[HSE06] Ba2CrPuO6 in Fm-3m: theoretical band gap = 2.4 eV
[HSE06] CsAuI2Br2 in P21/c: theoretical band gap = 1.7 eV
[r²SCAN] CsHgBe2F8 in C2/m: theoretical band gap = 0.3 eV
[r²SCAN] Pd6AlSb2 in P-62m: theoretical band gap = 0.0 eV